First-principles data

PBEsol on r2SCAN geometries run on tungsten mononitride [Pm-3m], Y_i diffusion (remark: not checked against measurements) finished: barrier to long-range 3D migration = 6.60 eV, transition-state solution energy of Y, highest saddle, vs. elemental bulk Y = 6.64 eV
r2SCAN+rVV10//rev-vdW-DF2 run on reaction AlH3(N(CH3)3)* → AlH2(N(CH3)3)* + H* on Mo(110) precovered with 2.3 acac per nm², 1.75 nm² cell, acac: acetylacetonate (remark: the same calculation in rev-vdW-DF2 missed its lab check on clean surfaces' barriers; the layer has a lower arrangement that the search missed) finished: transition-state energy relative to the gas-phase reactant = -3.44 eV
RPBE//rev-vdW-DF2 run on B-precovered Ir(111) (23.3 B per nm²) with adsorbed IrF, supercell area of 1.03 nm² (remark: the same calculation in rev-vdW-DF2 missed its lab check on clean surfaces; the surface itself rearranges; the search may have missed a lower arrangement of the layer) finished: formation energy E_f with respect to solid iridium and gaseous HF and H2 = -0.66 eV, change in E_ads with respect to the pristine surface (positive = less strongly bound) = -1.36 eV
r2SCAN+rVV10 run on HfO2(-111) (monoclinic, hydroxylated, 2.3 terminal OH nm⁻² + 2.3 bridging OH nm⁻²), C atom (bonded to 3 H and N; one of 4 alike) of intact adsorbed Mo(NtBu)2(NMe2)2, adsorption density 0.57 nm⁻² finished: smallest bond length d(C–H) = 1.08 Å, distance from C to its farthest bonded H neighbor = 1.10 Å, C-N bond distance = 1.46 Å, height above the topmost non-hydrogen atom of the adsorbate-free surface = 1.2 Å
r2SCAN run on pentatitanium trisilicide [P63/mcm], bromine interstitial defect, most favorable position, Br 6-fold coordinated by Ti, with respect to Br in gaseous Br2 (remark: not checked against measurements) finished: solution energy without ZPE correction = -0.23 eV, E_sol (with ZPE) = -0.20 eV
a collision-limit estimate on PBE0-D3(BJ) run on the gas-phase reaction Sc(SiH3)Cl2 → ScCl2 + SiH3 (remark: not checked against measurements) finished: log10 k∞ (s⁻¹), upper bound, 400 °C = 0.0
HSE06 ΔSCF on r2SCAN+rVV10 geometries run on F-terminated Si(100)-(2×1) (one F per dimer atom), Ti atom (bonded to 4 N, and to F of the surface) of intact adsorbed Ti(NMe2)4, adsorption density 0.85 nm⁻² (remark: its lab check passed, but had no case like this; partly dissociated, with a bond stretched by over 18%; its calibration, in a metal, may not carry over; at best metastable, as a reacted form is lower; less sure for a transition metal in a compound) finished: Ti 2p3/2 binding energy (referenced to the vacuum level of the adsorbate-free surface, calibrated to one measured line) = 461.90 eV
ωB97M-V//r2SCAN+rVV10 run on bulk Y2O3 [Ia-3], etch reaction 1/2 Y2O3(s) + 3 CH3COOH(g) → Y(CH3COO)3(g) + 1.5 H2O(g) (remark: only r2SCAN+rVV10 has a lab check's verdict) finished: overall reaction energy per atom removed = 0.42 eV
ωB97M-V//ωB97X-D3(BJ) run on gas-phase dissociative electron attachment e⁻ + V(OH)(OEt)3 → V(OEt)3⁻ + OH (remark: not checked against measurements) finished: reaction threshold energy from thermochemistry at 0 K = 2.99 eV
binary-encounter-Bethe (BEB) theory on G0W0 levels//ωB97X-D3(BJ) run on gaseous Mo(NtBu)H2, name: (tert-butylimido)dihydridomolybdenum (remark: not checked against measurements) finished: total ionisation cross section σ_ion for 10 eV electrons = 0.371 Å², total ionisation cross section σ_ion for 12 eV electrons = 1.32 Å², total ionisation cross section σ_ion for 15 eV electrons = 3.74 Å², total ionisation cross section σ_ion for 20 eV electrons = 8.43 Å², total ionisation cross section σ_ion for 30 eV electrons = 14.7 Å², total ionisation cross section σ_ion for 50 eV electrons = 19.5 Å²
B3LYP-D4/C-PCM with no outer waters run on Ti(C2H6O7P2)(H2O)4⁺ (aq), octahedral, doublet, ligand bound by 2 phosphoryl O, protonated at alcohol O and phosphoryl O ×2; ligand, in any protonation state: 1-hydroxyethane-1,1-diphosphonate finished: internuclear distance between the most positively charged H and the O bonded to it = 0.972 Å, vibrational zero-point energy = 544.6 kJ/mol, coordination number of titanium = 6
r2SCAN run on O_i in a-Ga-Zn-O (Ga:Zn = 1:5), at a site where it sits at charge 0 as a peroxide ion, one O bonded to Zn at 2.02, 2.03 and 2.10 Å, the other O to Zn at 1.96 and 2.16 Å, EF at the CBM, referenced to ½O2 (remark: a learned potential made the glass; not checked against measurements, and a related check on crystals missed; a single hole may be bound too weakly; one site in one model; includes a lasting rearrangement of the glass) finished: formation energy in charge state -1 = -0.36 eV
HISS run on an O vacancy near the interface of SiO2 on Si(111), 2.2 Å into the amorphous SiO2 from interface 2, at a site bonded to 2 Si (remark: one site in one model; a metastable level in HSE06; the carrier is trapped on other atoms nearby; its rebonding leaves an atom further out short of a bond; the same calculation in HSE06 missed its lab check) finished: energy of the +2/+1 charge transition level above the valence-band maximum of silicon = 0.26 eV
r2SCAN+rVV10 run on α-quartz SiO2(0001) with 9.7 geminal silanols per nm², band of the O-H stretch of hydrogen-bonded OH bonded to Si (the lower in wavenumber of 2 such; 2 modes per cell) at the reacting site before the step O-H* + SiMe3(NMe2) → O-SiMe3* + HNMe2, 1.4 nm² surface cell (remark: not checked against measurements) finished: infrared intensity I⊥ (per cell, field perpendicular to the surface plane) = 12 km/mol
HSE06 run on Si substituting for W adjacent to V_S in free-standing monolayer 2H-WS2 (remark: not checked against measurements) finished: formation energy when neutral (from diamond-structure Si, bcc W and α-S) = 5.69 eV
ωB97M-V//ωB97X-D3(BJ) run on gas-phase dissociation VO(OEt)3⁻ → V(OEt)3 + O⁻ (remark: not checked against measurements) finished: E_diss at 0 K = 5.98 eV
r2SCAN+rVV10//rev-vdW-DF2 run on reaction Ru(cymene)(chd)* → Ru(chd)* + cymene* on Ru(0001) precovered with 5.0 O per nm², 1.59 nm² cell, chd: 1,3-cyclohexadiene, cymene: p-cymene (remark: the same calculation in rev-vdW-DF2 missed its lab check on clean surfaces' barriers; the clean surface's value is doubtful; DFT didn't follow the whole path) finished: ΔEa,app (covered − clean), with gas-phase reference states = 0.21 eV
harmonic transition-state theory on r2SCAN+rVV10//rev-vdW-DF2 run on the reaction CoH(PF3)4* → Co(PF3)4* + H* on Si-terminated CoSi2(111) precovered with 16.1 Si per nm², 1.49 nm² cell (remark: the same calculation in rev-vdW-DF2 missed its lab check on clean surfaces' barriers; no saddle, and the path may rise further; may be too fast, as any rise to the separated fragments isn't counted) finished: log10 k_fwd (s⁻¹) at 200 °C = 10.8, log10 k_fwd (s⁻¹) at 300 °C = 11.2, log10 k_fwd (s⁻¹) at 400 °C = 11.5, common logarithm of the reaction probability per molecule striking the surface from the gas at 300 °C = -1.8
PBEsol (partly with r2SCAN force constants) + T-matrix run on zinc-blende boron monophosphide, hydrogen-on-phosphorus substitution, spin-1/2 defect with net charge -1, H in an off-center position (remark: not checked against measurements; leaves out scattering by the defect's spin or reorientation; from a small supercell, whose images affect the defect strongly) finished: lowest resonant phonon-scattering frequency, sharp or broad, from the scattering phase shifts = 5.2 THz
r2SCAN run on amorphous oxide of In and Zn in the atomic ratio 1:5, O atom (bonded to 2 In and 2 Zn; 2.97 Å from the defect) at an O vacancy holding two H (charge +2; as one H on metal and a hydroxyl; the missing O was bonded to 4 Zn; nearest metals Zn at 1.7 Å, Zn at 2.0 Å, Zn at 2.2 Å, Zn at 2.6 Å and In at 3.1 Å) (remark: such values missed their lab check; a learned potential made the glass; includes a lasting rearrangement of the glass) finished: ¹⁷O quadrupole coupling C_Q (eQV_zz/h) = 2.39 MHz, EFG tensor asymmetry = 0.64
ωB97M-V/C-PCM//B3LYP-D4 with no outer waters and a literature proton hydration energy run on the aqueous equilibrium [Au(HSO4)(H2O)3]²⁺ ⇌ [Au(HSO4)(OH)(H2O)2]⁺ + H⁺, ligand, in any protonation state: sulfate (remark: the same calculation in ωB97M-V/SMD missed its lab check) finished: pKa (25 °C) = -25.2
r2SCAN+rVV10 run on wurtzite Zn0.67Mg0.33O(0001) capacitor with N-terminated WN(0001) electrodes under short-circuit boundary conditions, 8 cation planes thick, ordered alloy with zigzag chains of the rarer cation, NiAs-type WN strained to fit the film, abrupt single-domain model, at the interface that the polarization points away from (remark: not checked against measurements; an electrode reconstructed) finished: N_contacts/A for Mg(film)–W(electrode) = 3.7 per nm², shortest distance from a film magnesium atom to an electrode tungsten atom = 3.61 Å, average Mg(film)–W(electrode) contact distance = 3.61 Å
r2SCAN+rVV10//rev-vdW-DF2 run on the reaction SiBrCl3* → SiBrCl2* + Cl* on Si/Ti-terminated C54-TiSi2(131) (axes a < b < c) (remark: the same calculation in rev-vdW-DF2 missed its lab check) finished: activation energy from the adsorbed reactant = 0.13 eV, transition-state energy relative to the gas-phase reactant = -0.79 eV
HSE06 run on hafnium zirconate [Pc], carbon-on-oxygen substitution neighboring a titanium-on-hafnium substitution, polar orthorhombic phase, Hf and Zr in alternate (001) planes, charge +1, spin 1/2, on the O site with 2 Hf and 1 Zr at a mean 2.11 Å, about C1 symmetry, nucleus: Zr with 6 O at 2.03 to 2.28 Å and 1 C at 2.59 Å, 2.59 Å from the atom with the most spin (remark: hardly checked against measurements for such a metal; this charge is never the stable one; the isotropic part is numerically unsure by about 3 MHz; the isotropic part lacks core polarization) finished: smallest-magnitude principal value of the ⁹¹Zr hyperfine tensor = -61.3 MHz, zirconium-91 principal hyperfine coupling (intermediate in magnitude) = -62.2 MHz, zirconium-91 principal hyperfine coupling (largest in magnitude) = -90.6 MHz